{"formula": "HgSiN2", "sg": "Pna21", "xc": "derived from AMSET without the carriers' screening of phonons (r²SCAN's bands fitted to HSE06's, with spin-orbit coupling), and from the phonons' Boltzmann equation (r²SCAN)", "peak figure of merit with electrons at 900 K for the lattice scaled from 300 K": 0.195}
{"formula": "ordered In1.5Ga0.5O3", "sg": "R-3", "xc": "derived from AMSET without the carriers' screening of phonons (r²SCAN's bands fitted to HSE06's, with spin-orbit coupling), and from the phonons' Boltzmann equation (r²SCAN)", "peak figure of merit with electrons at 900 K for the lattice scaled from 300 K": 0.059}
{"formula": "RbMg4P3", "sg": "R-3m", "xc": "derived from AMSET without the carriers' screening of phonons (r²SCAN's bands fitted to HSE06's, with spin-orbit coupling), and from the phonons' Boltzmann equation (r²SCAN+rVV10)", "peak figure of merit with electrons at 900 K for the lattice scaled from 300 K": 0.72}
{"formula": "Mg6Se5S", "sg": "C2/m", "xc": "derived from AMSET without the carriers' screening of phonons (r²SCAN's bands fitted to HSE06's, with spin-orbit coupling), and from the phonons' Boltzmann equation (r²SCAN)", "peak figure of merit with electrons at 900 K for the lattice scaled from 300 K": 0.454}
{"formula": "CaLu2O4", "sg": "Pnma", "xc": "derived from AMSET without the carriers' screening of phonons (r²SCAN's bands fitted to HSE06's, with spin-orbit coupling), and from the phonons' Boltzmann equation (r²SCAN)", "peak figure of merit with electrons at 900 K for the lattice scaled from 300 K": 0.129}
{"formula": "ordered Mg0.5Cd0.5O", "sg": "R-3m", "xc": "derived from AMSET without the carriers' screening of phonons (r²SCAN's bands fitted to HSE06's, with spin-orbit coupling), and from the phonons' Boltzmann equation (r²SCAN)", "peak figure of merit with electrons at 900 K for the lattice scaled from 300 K": 0.075}
{"formula": "perovskite LaZrO2N", "xc": "derived from AMSET without the carriers' screening of phonons (r²SCAN's bands fitted to HSE06's, with spin-orbit coupling), and from the phonons' Boltzmann equation (r²SCAN)", "peak figure of merit with electrons at 900 K for the lattice scaled from 300 K": 0.232}
{"formula": "K2SnSe3", "sg": "P-1", "xc": "derived from AMSET without the carriers' screening of phonons (r²SCAN's bands fitted to HSE06's, with spin-orbit coupling), and from the phonons' Boltzmann equation (r²SCAN+rVV10)", "peak figure of merit with electrons at 900 K for the lattice scaled from 300 K": 0.455}